DFT results

crystal & symmetry & functional & remark & directionally averaged hole effective mass (harmonic mean) [m_0] \\
\hline
Cs$_2$Cd$_2$SSe$_2$ & C2/m & mBEEF & doubtful & 0.946 \\